First-principles data

CuSn₄ (Ccce, No. 68) by r²SCAN -> volume 24 Å³/atom